Relaxed structures from a DFT study of these cases:
- an O vacancy with added S near the interface of amorphous SiO2 on amorphous InGaZnO4
- an O vacancy near the interface of amorphous SiO2 on amorphous InGaZnO4

They can include metastable forms and reference structures, such as a clean host or a free molecule. Learned potentials proposed many of the starting structures, and made any amorphous part.

A periodic cell (Ga20In20O149SSi35Zn20, charge +4), relaxed in r2SCAN:
245
Lattice="11 0 0 0 11 0 0 0 26.3236" pbc="T T T"
O 6.935 4.515 0.048
Si 9.356 10.021 0.104
O 7.657 9.934 0.214
Zn 9.008 2.058 0.33
O 4.634 10.245 0.312
O 6.78 1.866 0.389
O 9.863 0.459 0.515
Zn 0.514 5.726 0.502
O 1.57 7.421 0.542
O 4.695 3.703 0.601
Ga 6.284 0.129 0.659
O 2.131 2.483 0.745
O 1.976 10.357 0.842
In 5.415 5.768 0.882
O 9.626 5.954 1.002
O 6.676 7.424 1.142
O 10.037 8.972 1.177
Ga 0.895 8.724 1.847
O 9.254 3.211 1.904
Zn 3.052 3.836 1.939
In 8.674 7.491 1.852
In 1.84 0.986 2.175
O 1.124 4.722 2.205
Zn 4.529 9.457 2.415
O 6.065 10.887 2.466
O 4.328 5.426 2.673
Ga 10.739 3.609 2.85
O 2.654 8.455 2.793
Zn 7.883 2.443 2.869
O 6.102 2.864 3.217
O 10.926 7.521 3.182
O 0.702 10.239 3.217
O 3.486 10.942 3.318
O 0.566 2.075 3.461
O 3.266 2.55 3.476
O 8.146 8.499 3.603
Zn 7.491 10.276 3.614
Zn 3.647 7.017 3.666
Ga 5.576 4.529 3.755
Zn 0.8 5.922 3.771
O 8.653 0.878 3.857
In 5.051 1.216 3.935
O 7.044 5.649 3.909
O 5.057 8.376 4.113
Ga 2.278 9.79 4.114
O 10.28 4.572 4.486
In 10.684 0.541 4.625
Zn 6.697 7.457 4.621
In 9.86 8.157 4.847
O 2.349 6.194 4.933
Ga 2.573 2.159 5.143
O 6.366 10.937 5.221
O 4.739 4.668 5.404
In 8.344 5.05 5.442
O 1.746 0.53 5.458
O 7.236 3.259 5.727
O 2.559 8.983 5.712
In 7.961 1.287 5.803
Zn 5.108 9.395 5.856
O 9.966 9.93 5.876
O 4.358 1.897 5.951
O 8.317 7.174 5.993
O 10.027 1.871 6.213
O 1.836 3.529 6.204
Zn 10.822 3.679 6.24
Ga 3.087 4.939 6.184
O 0.076 7.015 6.272
Ga 1.876 7.446 6.449
Ga 5.599 3.584 6.668
O 5.959 7.845 6.783
O 9.339 4.801 7.324
In 2.142 10.435 7.277
O 3.044 6.33 7.432
O 4.329 10.171 7.496
Ga 7.57 8.069 7.623
Ga 4.546 0.992 7.709
O 6.232 1.846 7.681
O 6.442 5.011 7.711
Zn 10.463 9.335 7.678
O 3.977 3.85 7.835
Ga 10.229 6.382 7.822
Zn 5.078 6.577 7.984
Zn 10.551 1.569 8.108
O 1.437 8.516 8.12
O 2.784 1.242 8.2
S 7.579 1.156 8.322
Ga 2.354 2.999 8.418
O 9.28 7.926 8.435
O 0.369 10.892 8.357
O 8.57 2.381 8.5
O 0.518 3.182 8.61
Ga 7.772 4.188 8.735
O 0.44 5.828 9.064
O 7.028 9.182 9.091
O 4.274 7.639 9.433
In 2.227 6.93 9.468
O 5.025 0.635 9.695
Zn 4.71 4.178 9.72
In 4.885 9.541 9.671
O 6.453 3.404 9.938
Ga 10.79 4.217 10.04
O 8.92 4.789 10.069
Zn 1.006 9.715 10.062
O 3.012 3.032 10.211
O 6.414 6.402 10.477
Ga 6.268 1.676 10.606
O 3.574 5.574 10.574
In 8.493 9.083 10.611
O 10.2 10.288 10.607
O 2.881 10.123 10.685
O 10.156 2.554 10.983
In 3.179 1.131 11.075
O 1.376 8.04 11.084
Ga 7.917 5.862 11.277
Ga 4.845 6.771 11.327
O 7.802 1.172 11.405
Ga 10.588 0.828 11.589
Zn 2.528 4.289 11.587
O 0.636 4.889 11.55
O 9.092 7.234 11.591
O 1.305 1.302 12.007
O 5.06 2.054 11.955
O 4.784 8.563 11.966
In 8.521 3.013 12.106
In 0.203 6.89 12.356
O 7.524 9.399 12.438
O 7.507 4.688 12.642
In 2.775 9.061 12.759
O 4.644 5.838 13.097
O 9.924 0.052 13.211
Zn 7.918 0.273 13.206
O 3.513 0.657 13.294
O 2.247 7.038 13.4
Si 4.984 1.342 13.462
Zn 0.571 4.158 13.471
O 2.502 4.393 13.517
Zn 8.503 7.989 13.469
Ga 5.801 9.188 13.481
O 6.008 0.082 13.594
O 10.361 8.397 13.598
O 10.255 5.573 13.74
Si 3.199 5.832 13.942
O 1.283 10.13 13.868
O 8.275 2.161 14.025
In 1.663 1.246 14.136
O 10.865 2.559 14.132
In 5.956 4.334 14.058
Si 10.695 9.884 14.094
O 6.8 7.861 14.395
O 5.208 2.533 14.486
O 4.15 9.16 14.524
Si 9.493 2.559 15.049
Si 9.794 5.533 15.308
O 3.525 5.831 15.512
O 9.171 4.061 15.57
O 6.428 5.45 15.606
O 8.729 6.73 15.564
O 10.17 10.043 15.602
Si 7.089 6.879 15.705
O 2.112 2.054 15.898
O 0.15 5.697 16.145
Si 4.083 9.719 16.089
O 9.706 1.535 16.256
O 5.387 10.645 16.275
O 2.767 10.604 16.397
O 7.864 10.751 16.667
Si 9.447 10.994 16.707
O 4.49 3.813 16.918
Si 3.683 5.201 17.019
Si 2.503 1.074 17.114
O 6.646 7.606 17.057
O 4.18 8.528 17.16
Si 6.465 0.236 17.323
O 6.326 1.852 17.357
O 2.196 4.984 17.623
Si 0.667 5.508 17.668
O 3.813 1.528 17.949
Si 4.998 2.629 17.894
Si 5.266 7.599 17.93
O 4.555 6.157 17.991
O 1.317 0.982 18.185
O 10.055 10.693 18.154
O 0.586 6.974 18.34
O 10.684 4.479 18.434
O 6.301 10.664 18.828
Si 10.992 0.691 19.033
O 10.1 2.023 19.256
O 5.354 3.229 19.353
O 5.724 8.155 19.379
Si 10.402 3.532 19.719
O 2.578 8.056 19.714
Si 1.11 7.369 19.808
Si 5.787 9.671 19.992
O 0.396 0.037 20.436
O 3.163 4.16 20.437
O 4.26 9.969 20.444
O 0.116 8.415 20.536
O 0.724 3.46 20.64
O 9.16 4.102 20.617
Si 4.738 3.939 20.652
O 1.228 6.017 20.681
O 5.358 5.419 20.914
Si 3.286 8.799 20.976
Si 1.771 4.568 21.116
O 6.66 9.791 21.345
Si 0.591 9.739 21.357
O 2.124 9.515 21.838
O 4.04 7.651 21.853
O 4.991 3.044 21.979
Si 5.032 6.415 22.141
Si 8.855 3.958 22.194
O 7.577 3.022 22.484
O 6.459 7.018 22.576
O 1.933 4.62 22.726
O 10.742 9.941 22.697
O 8.909 8.052 22.834
O 6.033 0.872 22.908
O 10.22 3.432 22.899
O 8.566 5.398 22.948
Si 6.675 10.394 22.862
Si 6.13 2.468 22.958
Si 7.91 6.859 23.212
O 8.245 10.588 23.243
O 4.393 5.516 23.369
Si 9.405 9.49 23.418
Si 2.946 4.99 23.907
O 5.945 9.484 23.984
O 5.825 2.94 24.5
Si 10.61 3.418 24.461
O 0.742 2.31 24.801
O 3 3.636 24.83
O 2.375 6.261 24.769
O 7.698 6.885 24.848
O 9.726 9.376 25.002
O 10.925 4.88 25.138
O 2.817 9.035 25.117
O 2.977 0.858 25.206
O 9.132 3.14 25.15
Si 2.24 2.324 25.434
In 8.759 5.205 25.626
In 6.272 8.349 25.596
Si 2.765 7.511 25.716
Si 3.084 10.408 25.953
Si 5.995 3.195 26.074
O 4.329 7.257 26.198

A periodic cell (Ga20In20O149SSi35Zn20, charge +3, net moment 1 μB), relaxed in r2SCAN:
245
Lattice="11 0 0 0 11 0 0 0 26.3236" pbc="T T T"
O 6.857 4.479 0.065
O 7.722 9.962 0.138
Si 9.392 9.985 0.061
Zn 8.809 1.973 0.229
O 6.755 1.81 0.281
O 4.544 10.261 0.349
O 9.936 0.463 0.503
Zn 0.588 5.688 0.48
Ga 6.244 0.058 0.563
O 1.652 7.358 0.57
O 1.961 2.378 0.708
O 4.66 3.57 0.705
O 1.814 10.265 0.729
In 5.43 5.747 1.024
O 9.714 5.904 1.11
O 6.815 7.339 1.083
O 10.072 8.95 1.116
In 0.786 0.849 1.609
O 9.236 3.206 1.71
Ga 0.934 8.657 1.871
Zn 2.937 3.617 1.992
In 8.769 7.472 1.951
O 1.154 4.717 2.188
Zn 4.505 9.567 2.44
O 6.144 10.928 2.37
O 4.269 5.478 2.703
Ga 10.668 3.702 2.753
O 2.608 8.591 2.806
Zn 7.996 2.49 2.875
O 0.431 2.094 3.236
O 10.877 7.547 3.168
O 0.582 10.315 3.177
O 3.545 0.078 3.288
O 6.358 2.918 3.631
O 8.138 8.522 3.632
Zn 7.513 10.316 3.606
O 3.639 2.918 3.729
Zn 3.608 7.124 3.657
In 5.117 1.261 3.813
Zn 0.777 5.944 3.769
O 8.655 0.935 3.894
Ga 5.354 4.479 3.862
O 6.903 5.623 3.964
O 5.041 8.439 4.037
Ga 2.244 10.069 4.037
O 10.199 4.618 4.377
Zn 6.631 7.464 4.633
In 10.708 0.68 4.68
O 2.298 6.337 4.9
In 9.858 8.239 4.896
O 6.312 0.003 5.076
Ga 2.816 2.302 5.279
O 1.831 0.747 5.421
In 8.268 5.09 5.444
O 4.695 4.88 5.541
O 2.414 9.184 5.639
In 7.827 1.443 5.798
Zn 5.109 9.52 5.774
O 10.035 10.023 5.888
O 8.332 7.183 6.013
O 1.83 3.655 6.104
Zn 10.843 3.767 6.14
O 9.967 1.994 6.162
O 4.619 2.098 6.216
Ga 2.981 5.116 6.212
O 0.065 7.054 6.262
O 7.253 3.368 6.423
Ga 1.813 7.646 6.41
O 5.949 7.961 6.655
Ga 5.445 3.833 6.894
O 9.402 4.821 7.255
In 2.187 10.598 7.263
O 2.975 6.554 7.391
O 4.319 10.204 7.458
O 6.852 0.714 7.556
Ga 7.535 8.04 7.592
Zn 10.421 9.534 7.747
Ga 4.795 0.983 7.784
O 6.413 5.298 7.793
Ga 10.199 6.451 7.809
O 3.837 4.152 7.946
Zn 5.016 6.732 7.889
Zn 10.593 1.7 8.051
O 1.408 8.645 8.144
O 2.956 1.349 8.217
O 0.452 0.055 8.357
Ga 7.794 4.018 8.414
O 9.277 8.025 8.417
O 8.698 2.146 8.541
Ga 2.441 3.058 8.578
O 0.61 3.26 8.655
S 7.918 0.754 8.771
O 0.34 5.922 9.13
O 6.94 8.964 9.162
O 6.285 3.154 9.332
In 2.175 6.983 9.436
O 4.273 7.621 9.464
In 4.865 9.529 9.631
O 5.097 0.609 9.676
Zn 4.835 4.413 9.797
O 8.81 4.668 9.91
Ga 10.723 4.246 10.018
Zn 1.066 9.739 10.009
O 3.127 3.07 10.332
Ga 6.436 1.679 10.485
In 8.532 8.998 10.542
O 10.219 10.235 10.546
O 3.376 5.661 10.649
O 6.12 5.902 10.598
O 2.936 10.117 10.665
In 3.269 1.129 11.024
O 10.222 2.575 11.013
Ga 7.827 5.687 11.139
O 1.367 8.081 11.117
Ga 4.713 6.771 11.368
Ga 10.589 0.799 11.49
O 7.895 1.29 11.517
O 8.961 7.101 11.521
Zn 2.442 4.295 11.617
O 0.539 4.878 11.589
O 1.329 1.198 11.931
O 5.236 2.038 11.886
O 4.775 8.535 12.002
In 8.738 2.992 12.345
In 0.175 6.868 12.317
O 7.518 9.386 12.366
O 7.558 4.613 12.634
In 2.754 9.046 12.736
O 4.596 5.836 13.146
O 9.945 0.059 13.154
Zn 7.938 0.239 13.184
O 3.572 0.697 13.205
Zn 8.46 7.924 13.348
Si 5.063 1.356 13.388
O 2.206 7.044 13.438
O 10.309 8.398 13.493
Ga 5.816 9.185 13.473
O 6.041 0.069 13.625
Zn 0.551 4.197 13.556
O 2.459 4.402 13.566
O 10.215 5.59 13.792
O 1.274 10.104 13.884
In 1.68 1.233 14.025
In 5.958 4.344 13.998
Si 3.158 5.84 13.981
Si 10.671 9.869 14.032
O 10.821 2.561 14.123
O 8.267 2.094 14.192
O 5.216 2.542 14.436
O 6.852 7.883 14.411
O 4.178 9.17 14.535
Si 9.513 2.525 15.148
Si 9.794 5.522 15.366
O 10.084 9.999 15.528
O 6.436 5.462 15.556
O 3.483 5.868 15.554
O 9.207 4.035 15.66
O 8.746 6.709 15.684
Si 7.109 6.88 15.712
O 2.154 2.057 15.781
Si 4.12 9.723 16.091
O 0.188 5.652 16.16
O 9.806 1.487 16.329
O 5.438 10.624 16.331
O 2.808 10.621 16.373
Si 9.493 10.936 16.716
O 7.909 10.75 16.821
O 4.548 3.845 16.889
Si 2.541 1.111 17.022
Si 3.699 5.206 17.027
O 6.628 7.599 17.061
O 4.169 8.539 17.183
Si 6.482 0.239 17.394
O 6.359 1.859 17.401
O 2.23 4.92 17.655
Si 0.694 5.42 17.678
O 3.83 1.57 17.887
Si 5.023 2.658 17.874
Si 5.258 7.606 17.937
O 4.549 6.162 18.02
O 1.352 1.063 18.091
O 10.209 10.571 18.105
O 10.73 4.348 18.411
O 0.573 6.868 18.385
O 6.249 10.698 18.91
Si 0.101 0.617 18.97
O 10.147 1.887 19.28
O 5.324 3.271 19.343
O 5.721 8.16 19.391
Si 10.441 3.409 19.7
O 2.555 7.938 19.779
Si 1.067 7.289 19.851
Si 5.735 9.663 20.035
O 0.622 10.953 20.331
O 9.156 3.954 20.54
O 3.176 4.278 20.48
O 0.08 8.377 20.526
O 4.193 9.907 20.477
O 0.762 3.386 20.635
Si 4.742 3.966 20.662
O 1.116 5.967 20.776
O 5.449 5.401 20.984
Si 3.263 8.707 21.024
Si 1.746 4.536 21.156
Si 0.608 9.695 21.319
O 6.58 9.768 21.414
O 4.062 7.596 21.9
O 2.087 9.379 21.909
O 4.953 3.01 21.954
Si 8.828 3.937 22.116
Si 5.058 6.373 22.214
O 7.533 3.042 22.486
O 10.67 10.032 22.567
O 8.581 5.445 22.677
O 1.905 4.538 22.767
O 6.431 7.011 22.769
O 8.881 8.095 22.826
O 10.183 3.438 22.862
Si 6.638 10.399 22.917
O 5.996 0.877 22.954
Si 6.087 2.478 22.964
Si 7.972 6.824 23.198
O 8.215 10.621 23.253
O 4.375 5.437 23.383
Si 9.395 9.539 23.367
Si 2.931 4.931 23.933
O 5.96 9.523 24.101
Si 10.564 3.4 24.424
O 5.748 2.973 24.489
O 0.695 2.272 24.729
O 2.378 6.212 24.784
O 7.885 6.779 24.842
O 2.978 3.585 24.868
O 9.822 9.467 24.932
O 9.085 3.102 25.098
O 2.861 8.968 25.109
O 2.902 0.802 25.169
O 10.889 4.83 25.156
Si 2.18 2.271 25.407
In 6.367 8.192 25.548
Si 2.826 7.455 25.727
In 8.762 5.11 25.825
Si 3.029 10.363 25.947
Si 5.915 3.164 26.078
O 4.401 7.174 26.163

A periodic cell (Ga20In20O149SSi35Zn20, charge +3, net moment 1 μB), relaxed in r2SCAN:
245
Lattice="11 0 0 0 11 0 0 0 26.3236" pbc="T T T"
Si 9.382 10.042 0.093
O 7.681 9.871 0.199
O 4.663 10.141 0.259
O 6.713 1.779 0.356
Zn 8.844 2.046 0.469
Zn 0.47 5.643 0.523
O 1.577 7.321 0.541
O 9.815 0.476 0.591
O 4.647 3.642 0.577
Ga 6.292 0.039 0.712
O 2.069 2.378 0.702
O 1.983 10.268 0.829
In 5.423 5.685 0.93
O 9.566 5.896 0.941
O 10.099 8.936 1.082
O 6.612 7.4 1.182
In 8.67 7.524 1.679
Ga 0.939 8.636 1.837
Zn 2.999 3.75 1.89
O 9.109 3.108 2.074
In 1.78 0.899 2.17
O 1.067 4.598 2.175
Zn 4.527 9.342 2.498
O 6.049 10.734 2.496
O 4.288 5.317 2.676
Ga 10.698 3.487 2.845
O 2.688 8.372 2.811
O 10.994 7.363 3.055
Zn 7.857 2.332 3.229
O 6.014 2.718 3.182
O 0.655 10.121 3.216
O 3.431 10.856 3.268
O 3.13 2.458 3.385
O 0.493 1.948 3.507
O 8.215 8.523 3.46
O 7.015 5.432 3.733
Zn 3.641 6.909 3.704
Ga 5.493 4.363 3.773
Zn 0.829 5.778 3.807
Zn 7.41 10.233 3.825
In 4.976 1.097 3.94
Ga 2.239 9.738 4.134
O 8.52 0.801 4.212
Zn 6.766 7.307 4.172
O 5.099 8.21 4.164
O 10.309 4.439 4.461
In 10.573 0.43 4.717
In 9.951 8.05 4.681
O 2.396 6.036 4.937
Ga 2.398 2.102 5.048
In 8.364 4.883 5.271
O 6.177 10.841 5.299
O 1.669 0.416 5.439
O 4.765 4.518 5.456
O 8.289 6.999 5.615
O 7.212 3.173 5.696
O 2.626 8.899 5.695
O 4.13 1.769 5.785
O 10.078 9.694 5.861
Zn 5.158 9.194 5.974
O 0.109 6.84 6.112
Zn 10.791 3.467 6.234
In 7.814 1.249 6.303
O 10 1.707 6.344
O 1.789 3.435 6.265
Ga 3.139 4.847 6.3
Ga 1.9 7.346 6.4
Ga 5.653 3.535 6.8
O 6.042 7.825 7.112
O 9.364 4.609 7.178
Ga 7.825 7.901 7.172
In 2.098 10.358 7.264
Ga 4.471 0.96 7.415
O 3.087 6.321 7.432
O 4.288 10.123 7.567
O 6.05 1.8 7.716
Ga 10.321 6.146 7.682
Zn 10.476 9.141 7.748
O 3.926 3.78 7.836
O 6.503 4.872 7.847
S 8.18 10.154 7.761
O 1.397 8.389 8.023
O 2.835 1.157 8.293
Zn 10.308 1.386 8.319
O 9.28 7.556 8.259
Ga 2.298 2.913 8.424
Zn 5.436 6.586 8.435
O 0.39 10.766 8.387
O 8.435 2.102 8.573
Ga 7.962 3.95 8.619
O 0.487 2.923 8.851
O 0.585 5.609 8.868
O 7.251 10.252 9.17
In 2.237 6.877 9.38
O 4.217 7.793 9.548
Ga 6.832 1.394 9.627
Zn 4.825 4.035 9.706
In 4.643 9.735 9.745
O 8.96 4.937 9.873
O 6.605 3.29 10.033
Ga 10.76 4.213 10.034
O 5.117 0.68 10.126
Zn 0.949 9.798 10.098
O 3.085 3.094 10.213
O 6.387 6.603 10.328
O 3.705 5.58 10.481
O 10.31 10.628 10.707
O 2.765 10.21 10.825
In 8.481 9.761 10.934
In 3.157 1.218 10.992
Ga 7.996 6.1 11.017
O 1.353 8.059 10.979
O 7.826 0.966 11.23
O 9.962 2.883 11.306
Ga 4.821 6.898 11.296
O 0.666 5.065 11.424
Zn 2.555 4.405 11.521
O 9.026 7.551 11.51
Ga 10.54 1.172 11.72
In 7.923 3.052 11.815
O 1.295 1.631 11.995
O 4.774 8.667 12.044
In 0.126 7.024 12.28
O 5.752 2.755 12.54
O 7.558 5.011 12.461
O 7.504 9.558 12.714
In 2.718 9.065 12.76
O 3.648 1.175 13.073
Zn 0.334 4.123 13.114
O 4.536 5.947 13.05
O 9.906 0.225 13.263
Zn 7.881 0.472 13.305
O 2.387 4.435 13.442
O 2.165 7.102 13.419
Zn 8.482 8.023 13.519
Si 5.113 1.618 13.571
O 10.37 8.568 13.551
Ga 5.747 9.335 13.568
O 10.267 5.693 13.67
O 5.976 0.274 13.756
In 6 4.566 13.819
O 1.313 10.334 13.812
O 8.254 2.338 13.869
Si 3.092 5.845 13.91
In 1.742 1.49 14.056
Si 10.723 10.046 14.074
O 10.911 2.674 14.228
O 6.67 7.924 14.434
O 4.049 9.361 14.527
O 5.157 2.788 14.714
Si 9.437 2.673 14.95
Si 9.774 5.618 15.216
O 8.679 6.821 15.426
O 9.111 4.171 15.482
O 6.4 5.459 15.536
O 3.47 5.785 15.475
O 10.212 10.158 15.599
Si 7.031 6.904 15.673
O 2.382 2.033 15.848
O 0.066 5.782 16.143
Si 4.012 9.743 16.14
O 9.522 1.633 16.172
O 5.319 10.657 16.35
O 2.696 10.559 16.59
O 7.824 10.742 16.639
Si 9.399 0.088 16.653
O 4.442 3.782 16.965
Si 3.619 5.166 16.985
Si 2.51 1.099 17.148
O 6.641 7.528 17.095
O 4.171 8.458 17.082
Si 6.448 0.222 17.351
O 6.293 1.837 17.395
O 2.119 4.945 17.566
Si 0.61 5.526 17.64
Si 4.975 2.618 17.949
Si 5.228 7.549 17.912
O 4.481 6.124 17.97
O 1.209 1.206 18.08
O 3.785 1.52 18.062
O 10.002 10.815 18.11
O 0.614 6.987 18.327
O 10.613 4.532 18.443
O 6.32 10.631 18.851
Si 10.952 0.791 18.99
O 10.022 2.08 19.306
O 5.37 3.245 19.383
O 5.657 8.129 19.361
Si 10.342 3.594 19.738
O 2.597 8.048 19.73
Si 1.12 7.379 19.796
Si 5.774 9.633 19.995
O 0.459 0.063 20.325
O 3.133 4.164 20.388
O 0.114 8.444 20.476
O 4.258 9.964 20.47
O 0.681 3.495 20.629
Si 4.703 3.95 20.659
O 9.127 4.176 20.669
O 1.215 6.041 20.694
O 5.312 5.431 20.93
Si 3.278 8.798 21.004
Si 1.755 4.58 21.098
O 6.655 9.714 21.342
Si 0.578 9.777 21.284
O 2.091 9.529 21.823
O 4.026 7.657 21.901
O 4.921 3.041 21.98
Si 8.811 3.959 22.238
Si 5.009 6.406 22.181
O 7.505 3.047 22.477
O 6.451 6.98 22.608
O 10.666 10.003 22.573
O 1.934 4.584 22.699
O 5.989 0.843 22.814
Si 6.639 10.364 22.845
Si 6.07 2.437 22.937
O 10.148 3.364 22.93
O 8.898 8.056 22.884
O 8.553 5.387 23.056
O 8.2 10.599 23.225
Si 7.891 6.872 23.28
O 4.373 5.479 23.386
Si 9.389 9.534 23.391
Si 2.928 4.915 23.907
O 5.923 9.456 23.968
O 5.763 2.858 24.483
Si 10.569 3.3 24.492
O 0.72 2.19 24.742
O 2.965 3.537 24.792
O 2.342 6.175 24.765
O 7.669 6.903 24.908
O 9.792 9.509 24.953
O 2.823 8.937 25.112
O 2.97 0.761 25.183
O 9.109 3.025 25.209
O 10.91 4.761 25.151
Si 2.208 2.218 25.402
In 8.72 5.121 25.574
In 6.166 8.335 25.622
Si 2.758 7.414 25.715
Si 3.095 10.317 25.946
Si 5.94 3.116 26.058
O 4.323 7.142 26.177
O 6.891 4.44 26.319

A periodic cell (Ga20In20O149SSi35Zn20, charge +1, net moment 1 μB), relaxed in r2SCAN:
245
Lattice="11 0 0 0 11 0 0 0 26.3236" pbc="T T T"
O 6.885 4.449 -0.002
Si 9.351 10.027 0.093
O 7.654 9.885 0.197
O 4.686 10.168 0.176
O 6.704 1.788 0.354
O 9.803 0.485 0.482
Zn 8.822 2.055 0.496
Zn 0.469 5.646 0.523
O 1.559 7.342 0.522
O 4.634 3.653 0.562
Ga 6.274 0.055 0.721
O 2.093 2.392 0.689
O 2.01 10.297 0.815
In 5.415 5.696 0.945
O 9.567 5.908 0.912
O 10.072 8.962 1.118
O 6.623 7.398 1.17
In 8.679 7.506 1.72
Zn 2.982 3.762 1.916
Ga 0.931 8.629 1.857
O 9.055 3.131 2.079
In 1.808 0.911 2.176
O 1.048 4.598 2.161
O 6.041 10.704 2.49
Zn 4.548 9.308 2.559
O 4.268 5.302 2.673
Ga 10.669 3.483 2.824
O 2.691 8.361 2.805
O 10.977 7.342 3.04
O 5.98 2.705 3.143
O 0.667 10.101 3.2
Zn 7.84 2.365 3.299
O 3.45 10.844 3.265
O 0.423 1.908 3.411
O 3.09 2.443 3.398
O 8.209 8.514 3.478
O 7.008 5.425 3.726
Zn 3.628 6.892 3.718
Ga 5.489 4.351 3.769
Zn 0.811 5.76 3.831
Zn 7.412 10.224 3.836
In 4.994 1.077 3.961
Ga 2.244 9.74 4.134
O 8.52 0.791 4.208
Zn 6.768 7.292 4.212
O 5.092 8.175 4.185
O 10.306 4.426 4.447
In 10.58 0.426 4.697
In 9.956 8.044 4.689
O 2.394 6.015 4.939
Ga 2.447 2.092 5.101
In 8.354 4.876 5.293
O 6.176 10.805 5.293
O 1.68 0.411 5.409
O 4.756 4.488 5.449
O 7.214 3.135 5.617
O 8.293 6.992 5.621
O 2.63 8.888 5.685
O 4.165 1.751 5.805
O 10.139 9.688 5.854
Zn 5.155 9.178 6
O 0.12 6.821 6.087
Zn 10.809 3.458 6.216
In 7.849 1.247 6.31
O 10.037 1.693 6.335
O 1.803 3.431 6.277
Ga 3.149 4.839 6.323
Ga 1.909 7.336 6.403
Ga 5.664 3.519 6.792
O 6.043 7.812 7.135
O 9.404 4.59 7.167
Ga 7.826 7.886 7.185
In 2.092 10.348 7.255
O 3.094 6.316 7.434
Ga 4.483 0.942 7.469
O 4.276 10.103 7.573
O 6.078 1.786 7.675
O 6.584 4.89 7.727
Ga 10.334 6.143 7.659
S 8.206 10.144 7.724
Zn 10.49 9.126 7.761
O 3.955 3.782 7.861
O 1.405 8.369 8.012
O 2.806 1.158 8.226
Zn 10.328 1.373 8.332
O 9.296 7.546 8.252
O 0.394 10.746 8.399
O 8.459 2.095 8.535
Ga 2.317 2.903 8.46
Zn 5.475 6.544 8.459
Ga 7.965 3.945 8.605
O 0.606 5.608 8.841
O 0.493 2.912 8.882
O 7.26 10.268 9.115
In 2.252 6.878 9.399
Ga 6.828 1.377 9.573
O 4.242 7.743 9.561
Zn 4.804 4.022 9.797
In 4.628 9.7 9.762
O 6.611 3.297 9.933
O 8.963 4.934 9.856
O 5.085 0.682 10.011
Ga 10.753 4.253 9.967
Zn 0.973 9.828 10.137
O 3.091 3.059 10.231
O 6.355 6.465 10.365
O 3.627 5.554 10.554
O 10.37 10.713 10.747
O 2.789 10.233 10.846
In 8.524 9.818 10.888
O 1.355 8.066 10.99
In 3.228 1.222 11.118
Ga 7.99 6.046 11.075
O 7.808 0.937 11.169
O 9.905 2.893 11.375
O 0.606 5.065 11.425
Ga 4.807 6.827 11.352
Zn 2.442 4.337 11.549
O 9.04 7.501 11.515
Ga 10.624 1.202 11.831
In 7.786 2.985 11.799
O 4.764 8.624 12.048
O 1.339 1.808 12.052
In 0.141 7.036 12.323
O 5.73 2.688 12.405
O 7.566 4.941 12.508
O 7.514 9.561 12.643
Zn 10.73 4.052 12.838
In 2.715 9.037 12.793
O 4.565 5.875 13.097
O 3.654 1.244 13.179
O 9.912 0.24 13.303
Zn 7.89 0.452 13.303
O 2.176 6.995 13.391
O 2.464 4.299 13.488
Zn 8.489 8.042 13.463
Ga 5.765 9.353 13.528
Si 5.173 1.693 13.606
O 10.357 8.579 13.578
O 5.981 0.271 13.687
O 10.167 5.723 13.682
O 1.343 10.302 13.717
O 8.237 2.32 13.909
In 5.984 4.388 13.917
Si 3.115 5.758 13.92
In 1.94 2.162 14.078
Si 10.793 10.063 14.07
O 10.86 2.78 14.227
O 6.724 7.954 14.398
O 4.089 9.334 14.525
O 5.188 2.687 14.85
Si 9.412 2.685 14.987
Si 9.729 5.621 15.246
O 9.056 4.178 15.53
O 6.362 5.505 15.524
O 3.419 5.762 15.504
O 8.668 6.825 15.532
O 10.304 10.181 15.614
Si 7.017 6.931 15.652
O 2.127 2.22 16.044
O 0.058 5.766 16.136
Si 4.032 9.818 16.1
O 9.573 1.653 16.21
O 5.375 10.679 16.318
O 2.73 10.692 16.46
Si 9.458 0.094 16.645
O 7.878 10.759 16.62
Si 3.598 5.201 17.026
O 6.574 7.61 17.041
O 4.448 3.852 17.077
O 4.116 8.582 17.127
Si 2.495 1.153 17.169
Si 6.496 0.249 17.316
O 6.353 1.861 17.408
O 2.101 4.987 17.627
Si 0.588 5.551 17.638
Si 5.014 2.626 17.937
Si 5.186 7.631 17.884
O 3.833 1.522 18.018
O 4.427 6.22 17.974
O 10.027 10.809 18.12
O 1.311 1.082 18.259
O 0.576 7.022 18.317
O 10.586 4.567 18.454
O 6.358 10.648 18.82
Si 10.953 0.765 19.038
O 10.044 2.087 19.28
O 5.659 8.161 19.346
O 5.411 3.178 19.415
Si 10.331 3.602 19.727
O 2.594 8.117 19.683
Si 1.141 7.398 19.768
Si 5.801 9.665 19.964
O 0.316 0.058 20.435
O 3.128 4.055 20.378
O 0.135 8.419 20.514
O 4.289 10.003 20.458
O 0.657 3.521 20.635
O 1.313 6.044 20.628
Si 4.704 3.894 20.655
O 9.106 4.154 20.664
O 5.256 5.402 20.895
Si 3.297 8.835 20.962
Si 1.776 4.57 21.07
O 6.691 9.744 21.306
Si 0.577 9.755 21.332
O 4.023 7.665 21.844
O 2.123 9.569 21.796
O 4.926 3.021 22.002
Si 4.992 6.404 22.131
Si 8.807 3.94 22.236
O 7.511 3.018 22.477
O 6.454 6.955 22.512
O 1.941 4.617 22.672
O 10.736 9.895 22.68
O 6.015 0.823 22.848
Si 6.681 10.349 22.825
O 10.144 3.355 22.932
O 8.881 8.022 22.853
Si 6.077 2.42 22.954
O 8.536 5.367 23.041
Si 7.859 6.851 23.249
O 8.25 10.582 23.189
O 4.37 5.505 23.363
Si 9.391 9.472 23.409
Si 2.926 4.941 23.891
O 5.985 9.392 23.912
O 5.768 2.865 24.487
Si 10.565 3.31 24.498
O 0.725 2.209 24.739
O 2.342 6.201 24.745
O 2.963 3.559 24.765
O 7.612 6.879 24.867
O 9.723 9.393 24.98
O 2.969 0.782 25.146
O 10.91 4.779 25.131
O 2.82 8.955 25.095
O 9.112 3.038 25.222
Si 2.217 2.239 25.393
In 8.704 5.132 25.564
In 6.16 8.353 25.634
Si 2.751 7.436 25.71
Si 3.104 10.341 25.923
Si 5.934 3.127 26.067
O 4.31 7.157 26.181
